Computed values

Sc2CAs (space group P63/mmc) by PBEsol → bulk modulus K 120 GPa
Mo2Al (space group P-3m1, #164) by HSE06 → bulk modulus K 225 GPa
CsRbSeF6 (space group P3m1, #156) by PET-MAD-S 1.6 (machine-learned potential) → bulk modulus K 27 GPa
Pb3Cd2S5 (space group R-3m, #166) by PET-OMAD-S (machine-learned potential) → bulk modulus K 64 GPa
In6P5As (space group C222, #21) by PBEsol → bulk modulus K 65 GPa
GaB2N2P (space group I-4m2, #119) by PBEsol → bulk modulus K 214 GPa
Al2In2P3Sb (space group Pmm2) by PBEsol → bulk modulus K 67 GPa
K5H3F2 (space group C2/m, #12) by PBEsol → bulk modulus K 20 GPa
SrOCl (space group C2/m) by rVV10 → bulk modulus K 42 GPa
ZrRuSn (space group P-62m, #189) by PET-OMat-S (machine-learned potential) → bulk modulus K 147 GPa
Ga5PN2Sb2 (space group R3m, #160) by PET-OMAD-S (machine-learned potential) → bulk modulus K 72 GPa
AlHfZn (space group I4mm, #107) by PBEsol → bulk modulus K 110 GPa